{"formula": "Fe6AlGe", "sg": "P4/mmm", "xc": "r2SCAN", "formation enthalpy [eV per atom]": -0.1}
{"formula": "Sc3Co2ZnIn3", "sg": "#174", "xc": "r2SCAN", "density [g/cc]": 6.70, "energy relative to the most stable decomposition products [meV/atom]": 37, "atomisation energy per atom [eV per atom]": 3.73, "N(EF) [per eV per atom]": 0.73}